r2SCAN+rVV10 gives KSn3As3 in Pnma a principal component of the electric field gradient at the potassium site of -0.84 ×10²¹ V/m², a K-site field-gradient asymmetry parameter of 0.75, a magnitude of the K quadrupole coupling constant of 1.23 MHz and a highest-frequency K NQR line of 0.668 MHz. r2SCAN+rVV10 gives Cs4LaCe3Se8 in R-3m a minimum Ce–Se interatomic distance of 3.00 angstrom, a minimum La–Se interatomic distance of 3.03 angstrom and a minimum Cs–Se interatomic distance of 3.60 angstrom. r²SCAN predicts that La2Pd in Pnma has a N_5d(E_F) of La in states/(eV·La atom) of 1.11, a N_4f(E_F) of La in states/(eV·La atom) of 0.11 and a N_4d(E_F) of Pd in states/(eV·Pd atom) of 0.20. r2SCAN+U shifted to the HSE06 gap gives Cs2VH4F10 in P21/c a static refractive index n(0) of 1.45, a high-frequency dielectric constant of 2.12, a refractive index at 589 nm of 1.47, a zero-frequency electronic birefringence Δn(0) of 0.059, a Δn at 589 nm of 0.062 and an Abbe number of 63. r²SCAN gives FrNaF2 in P4/nmm a F 2p orbital occupancy per atom of 5.8 and an occupied F 2p band center relative to the valence band maximum of -0.79 eV. r²SCAN predicts that SrRhZn3 in C2/m has a principal component of the electric field gradient at the strontium site of -7.95 ×10²¹ V/m², a Sr-site field-gradient asymmetry parameter of 0.55, a magnitude of the Sr quadrupole coupling constant of 58.6 MHz, a highest-frequency Sr NQR line of 9.53 MHz, a principal component of the electric field gradient at the rhodium site of 7.07 ×10²¹ V/m² and a Rh-site field-gradient asymmetry parameter of 0.31. r²SCAN gives NaAgO in I4/mmm an Ag 4d orbital occupancy per atom of 9.7, an occupied Ag 4d band center relative to the valence band maximum of -3.28 eV, an O 2p orbital occupancy per atom of 5.2 and an occupied O 2p band center relative to the valence band maximum of -2.42 eV. r2SCAN + SOC predicts that C16H13N3O5 in P21 has a r2SCAN gap with SOC of 2.26 eV. r2SCAN+rVV10 shifted to the HSE06 gap gives KAgPo in P4/nmm a n(E ⊥ c) at 589 nm of 3.02 and a refractive index n_c at 589 nm of 2.99. r2SCAN+rVV10 shifted to the HSE06 gap predicts that Na2SrBr2Cl2 in C2/m has a principal refractive index at 589 nm (26° from a) of 1.67, a refractive index n_b at 589 nm of 1.67 and a n(589 nm) at 48° from c of 1.71. r²SCAN gives Ta3Nb3Ru2 in Immm an interband contribution to ε_2 at 3 eV of 20 and an interband contribution to ε_2 at 5 eV of 15. HSE06 gives Sr5NbN5 in Pbcm a calculated E_g^dir of 2.10 eV and a calculated band gap with SOC of 2.08 eV.